{"formula": "(001) face of silicon (2×1 structure, rest of the surface covered with H)", "case": "band of the wag of GeH2 bonded to two Si (mixed with the twist of GeH2 bonded to two Si; one mode per cell) at the reacting site before the step Cl* + H* → HCl(g) (with both atoms from the first of two neighbouring top atoms that aren't dimerised (SiH-Cl and GeH-H); each site atom also has an outer H), 2.4 nm² supercell", "xc": "r2SCAN+rVV10", "harmonic wavenumber [cm-1]": 590, "harmonic wavenumber with D in place of H [cm-1]": 423}
{"formula": "alpha-cristobalite SiO2 (101) surface carrying 4.9 × 10¹⁴ single silanols/cm²", "case": "band of the O-H stretch of weakly hydrogen-bonded OH bonded to Si (one mode per cell) at the reacting site before the step O-H* + Si(nPr)Cl3 → O-SiCl3* + C3H8, 1.6 nm² supercell", "xc": "DFT (PBEsol)", "remark": "such values missed their lab check in r2SCAN+rVV10", "harmonic wavenumber [cm-1]": 3493}
{"formula": "amorphous Si3N4 with 4.3 F and 4.3 NH per nm²", "case": "band of the bend of NH bonded to two Si (the lower in wavenumber of 2 such; one mode per cell), 1.2 nm² supercell", "xc": "rev-vdW-DF2", "remark": "such values missed their lab check in r2SCAN+rVV10; one small patch, and a learned potential made the glass", "harmonic wavenumber [cm-1]": 1000}
{"formula": "4H-CSi", "sg": "P6_3mc", "case": "C_Si center, 4H polytype, charge 0, C3v symmetry, local vibrational mode: the 2nd highest of 3, 2-fold degenerate, in a phonon gap", "xc": "PBEsol at r2SCAN's lattice", "remark": "its lab check passed, but had no case like this", "harmonic wavenumber [cm-1]": 711}